HfO2(-111) (monoclinic, chlorinated, terminal Cl 2.3/nm², bridging Cl 6.9/nm²), methoxo(methyl)bis(methylcyclopentadienyl)hafnium adsorbed, 1.31 nm² supercell, gas pressure 10 Pa
functional: transition-state theory on ωB97M-V//r2SCAN+rVV10
remark: not checked against measurements; includes the strain of a crowded layer
log₁₀ of the equilibrium fractional surface coverage of the undissociated molecule at 250 °C, reactions excluded: -7.1

TiN(100) (clean surface), Mo(CO)6 adsorbed on a full inhibitor layer of ethanol (bound by EtOH → C2H5O* + ½ H2; 6.7 per nm²), less one molecule per cell,, surface cell area 1.78 nm²
functional: r2SCAN+rVV10
remark: not checked against measurements
ΔE_ads for the molecularly adsorbed state (negative = stable): -0.57 eV